Calculated properties

| Compound | Symmetry | System | Functional | Remark | Result | measured |
|---|---|---|---|---|---|---|
| intermetallic Be2NiZnAl2 | Pm | - | DFT-PBE | - | N(E) within ~0.4 eV of EF 0.327 states/eV per atom | - |
| W2S3Te | Imm2 | - | DFT (LDA) | doubtful | orientationally averaged effective hole mass (harmonic average) 1.057 mₑ | - |
| Sn2GePb | P-4m2 | - | vdW-DF2 | without LO-TO splitting | top zone-centre optical mode 167 cm^-1 | - |
| NbHfSTe3 | P3m1 | on the lattice of NbReSTe3 | DFT (LDA) | - | calculated E_gap 0.0 eV | - |
| MgRuP2 (magnesium ruthenium phosphide) | R3m | on the lattice of CdRuP2 | DFT-r2SCAN | - | calculated E_gap 0.0 eV | - |
| ordered Na0.5Li0.5O | P6_3/mmc | - | SevenNet-l3i5 (machine-learned potential) | - | V/N 11 Å³ per atom | - |
| intermetallic Mn2Cu3 | I4/mmm | +1% uniaxial strain along [100] | MACE-MPA-0 (machine-learned potential) | - | V/N 13 Å³ per atom | - |
| RuNi | P4/mmm | +1.5% uniaxial strain along [100] | PET-OMat-S (machine-learned potential) | - | wavenumber of the lowest-lying optical phonon at the Brillouin zone centre (negative if imaginary) 179.3 cm^-1 | - |
| ordered Ta0.75Nb0.25N | Pmm2 | - | DFT-PBEsol | - | V/N 10 Å³ per atom | - |
| PtCoOSe | R3m | -0.8% biaxial strain in the (0001) plane | DFT-PBEsol | - | V/N 13 Å³ per atom | - |
| 15R-SiC | R3m | +2.4% biaxial strain in the (0001) plane, other dimensions held | DFT-PBEsol | - | calculated lowest direct bandgap 3.095 eV | unstrained SiC (cubic, F-43m): smallest direct gap 6.0 eV (300 K) |
| GeTaCSn | P3m1 | - | DFT-r2SCAN | doubtful: it includes the strain energy of another functional's geometry | formation energy from the elements 0.7 eV atom⁻¹ | - |
| AsTaO4 | Cmmm | on the lattice of SbTaO4 | DFT-PBEsol | - | average nearest-neighbor distance 2.058 Å; average of the 6 shortest interatomic distances from the As site 2.230 Å | - |
| c-BP | - | -1.5% uniaxial strain along [111] | DFT-r2SCAN | - | calculated E_gap 1.3 eV | unstrained BP (zinc blende, F-43m): band gap 2.0 eV |
| Sc2InAlO6 | R3 | - | MS2 | doubtful | orientationally averaged effective hole mass (harmonic average) 1.832 mₑ | - |
| PdN6H12O4 | C2/m | - | DFT (LDA) | doubtful: it includes the strain energy of another functional's geometry | formation energy from the elements -0.6 eV atom⁻¹ | - |
| Ta3Mo3Ga2C4 | P3m1 | - | PET-OMat-S (machine-learned potential) | - | Voigt–Reuss–Hill shear modulus 118.8 GPa; modulus of elasticity (Hill average) 300.2 GPa; C11 355.4 GPa; C12 119.8 GPa; C13 157.8 GPa; C33 318.9 GPa | - |
| Ti8C5 (titanium carbide) | R-3m | at 12 GPa | DFT-PBE | - | volume strain εV -6.067 % | - |
| GeBi2Te4 | - | atomically thin sheet | DFT-PBE | - | IP 5.2 eV | - |
| AlBNAs | P-6m2 | on the lattice of AlBNP | PBE+D3(BJ) | without LO-TO splitting | top zone-centre optical mode 1062 cm^-1 | - |
| SnGeSiN4 | Cm | +1% biaxial strain in the (001) plane | PET-OMat-S+D3(BJ) (machine-learned potential) | - | strain energy per atom 3.573 meV per atom; avg. in-plane stress (+ = tension) 5.349 GPa | - |
| W2MoTe2SSe3 | - | atomically thin sheet, +1.5% biaxial strain in its plane | DFT-PBE | - | effective mass of electrons 0.39 mₑ | - |
| TaSiC2 | Pm | - | MACE-MPA-0 (machine-learned potential) | - | Voigt–Reuss–Hill shear modulus 62.24 GPa; modulus of elasticity (Hill average) 166.4 GPa | - |
| ordered GaSe0.5S0.5 | P-6m2 | -2.4% uniaxial strain along [1-100] | PBE+D3(BJ) | - | lattice parameter along the a axis 3.635 Å; lattice constant c 15.72 Å; ρ 4.555 g cm⁻³; average nearest-neighbor distance 2.401 Å; min. Se–1NN distance 2.443 Å; largest Se–ligand distance in the first coordination shell 2.455 Å | - |
| CrO | P42/mmc | -1.6% biaxial strain in the (001) plane | CHGNet 0.3.0 (machine-learned potential) | - | V/N 12 Å³ per atom | - |
| TaWTe4 (tantalum tungsten telluride) | - | atomically thin sheet | DFT (LDA) | - | N(E) within ~0.2 eV of EF 0.679 states/eV per atom | - |
| ordered Sn0.25Ge0.75 | R3m | - | DFT-PBE | - | V/N 27 Å³ per atom | - |
| intermetallic Mo3Co2Al6 | P-1 | - | DFT-PBE | - | lattice parameter along the a axis 3.835 Å; unit-cell parameter b 4.804 Å; lattice constant c 9.666 Å | - |
| Na2HgI4 (sodium mercury iodide) | I-4 | +2% biaxial strain in the (001) plane | PET-OMat-S (machine-learned potential) | - | V/N 47 Å³ per atom | - |
| intermetallic RuCo4Cu | C2/m | +2.4% uniaxial strain along [100], other dimensions held | DFT-PBE | - | average nearest-neighbor distance 2.503 Å; min. Ru–1NN distance 2.552 Å; largest Ru–ligand distance in the first coordination shell 2.591 Å | - |
| CaAl2HfO6 | Pmma | Pmma order with 67% unlike pairs | SevenNet-0 (machine-learned potential) | - | V/N 10 Å³ per atom | - |
| intermetallic AgNiCu2Al4 | Pmmm | +4.5% biaxial strain in the (001) plane | DFT-PBE | - | lattice parameter along the a axis 3.133 Å; unit-cell parameter b 6.119 Å; lattice constant c 5.824 Å; ρ 5.972 g cm⁻³; average nearest-neighbor distance 2.600 Å; min. Ag–1NN distance 2.692 Å | - |